Calculated properties

bare Mo(110), surface Mo atom (bonded to 10 Mo, and to O of the adsorbate; 0.1 Å above the adsorbate-free surface's top heavy atom; one of 2 alike) beside intact adsorbed CoCp(CO)2, coverage 0.89 per nm² by r2SCAN+rVV10 -> smallest bond length d(Mo–Mo) 2.65 angstrom, d$_{max}$(Mo–Mo) 3.24 angstrom, surface–adsorbate Mo–O bond length 2.29 angstrom